Compound & Symmetry & System & Functional & Calculated electronic band gap [eV] \\
\hline
ScAgCu₂F₈ & I4̄ & +3.6% biaxial strain in the (001) plane & DFT-HSE06 & 3.24 \\
Nb₃Co₂Rh & Cm & at 6 GPa & vdW-DF-C09 & 0.00 \\
Mg₂Sc₃MnS₈ & R3̄m & at 2 GPa & DFT-HSE06 & 0.00 \\
CsCl-type ThBi & - & - & r²SCAN-L & 0.00 \\